## NaYIr5Ag5 (space group Cmm2), at 9 GPa
PBEsol results
volume per atom: 17.2 A^3/atom